binary-encounter-Bethe (BEB) theory on Hartree-Fock orbitals with an ωB97M-V threshold run on gaseous BMeF2, name: difluoro(methyl)borane (remark: not checked against measurements) finished: total EI cross section (200 eV) = 5.23 Å², total EI cross section (500 eV) = 3.33 Å², total EI cross section (1000 eV) = 2.09 Å²